{"compound": "V_OH defect (one H inside an O vacancy) in a-In-Ga-Zn-O with In:Ga:Zn = 1:3:6", "system": "defect charge 0, H bridging Zn and In at 1.73 and 2.03 Å respectively, H to nearest O 2.66 Å", "method": "r²SCAN", "remark": "a learned potential made the glass", "net atomic charge of H from Bader analysis [e]": -0.49}
{"compound": "hexagonal MoP", "space_group": "P-6m2", "system": "H at a vacancy trap on the Mo sublattice, nearest neighbors of H: 2 Mo", "method": "r²SCAN", "partial charge on hydrogen from Bader analysis [e]": -0.26, "volume of the H atom's Bader basin [Å^3]": 4.4}
{"compound": "cubic BN", "space_group": "F-43m", "system": "H interstitial at the (111) ISF, q = +1", "method": "r²SCAN", "Bader charge of H at the lowest-energy site in the fault [e]": 0.24, "nearest-neighbour distance of H at the lowest-energy site in the fault [Å]": 0.983, "hydrogen Bader net charge away from the fault (bulk-like site) [e]": 0.25, "shortest interatomic distance to H at a site far from the fault [Å]": 1.001}
{"compound": "one H trapped in an O vacancy in amorphous Ga2O3", "system": "defect charge 0, H bridging two Ga at 1.58 and 1.73 Å, H to nearest O 2.46 Å", "method": "r²SCAN", "remark": "a learned potential made the glass", "net atomic charge of H from Bader analysis [e]": -0.44}